Calculated properties

NbWTe4, two-dimensional crystal, in-plane strain: +1%, biaxial by r2SCAN → lowest zone-center optical phonon frequency (negative if imaginary) 71.44 cm^-1
MgZn3O4 in P3m1, -3.6% biaxial strain in the (0001) plane, other dimensions held by RPBE (remark: doubtful: the differences between the cells may be largely numerical noise or rounding) → hole effective mass m_h* harmonically averaged over directions 0.906 m₀
Y3Sc2AlN6 in P3m1, trigonal, -1% equibiaxial strain in (0001) by PBE → strain energy per atom 3.316 meV atom⁻¹, average of the two in-plane principal stresses (tension taken as positive) -4.155 GPa
Li2TaNbO6 in R3, +1.5% biaxial strain in the (0001) plane by PET-OMat-S (machine-learned potential) → strain energy per atom 3.159 meV atom⁻¹, average of the two in-plane principal stresses (tension taken as positive) 2.950 GPa
ZrTi3O8 in Cmmm by PBE → atomic volume 11 Å³/atom
PdCoPt3Ni3 in Pmm2, orthorhombic by PET-OMat-S (machine-learned potential) → atomic volume 13 Å³/atom
rocksalt MgO, +3% (001) biaxial strain, out-of-plane dimension fixed by PBE → ε(0) 14 [experiment: unstrained MgO (periclase, Fm-3m): static permittivity = 9.65 (at 1 MHz)]
Fe7Co in P2/m by MEAM (force field) → bulk modulus 183 GPa